[DFT-r2SCAN] Ge5Te6 (C2/m), (11-1) surface: surface energy σ = 0.15 J/m^2
[DFT-HSE06] In5P3Te3 (P2221): calculated direct gap Eg^dir = 0.67 eV, calculated band gap with SOC = 0.61 eV